formula & symmetry & theory & result \\
\hline
Ca$_{2}$ScPt$_{7}$Si$_{3}$ & I$\bar{4}$m2 & r²SCAN & electrons per atom (filled shells, Sc 3d) 1.8; band centre from the Fermi level (filled shells, Sc 3d) -3.25 eV; electrons per atom (filled shells, Pt 5d) 9.1; band centre from the Fermi level (filled shells, Pt 5d) -3.83 eV; electrons per atom (filled shells, Si 3p) 3.1; band centre from the Fermi level (filled shells, Si 3p) -4.05 eV \\
CdPt(PO$_{4}$)$_{2}$ & C2/m & r²SCAN & electrons per atom (filled shells, O 2p) 5.0; band centre from the valence band top (filled shells, O 2p) -3.84 eV \\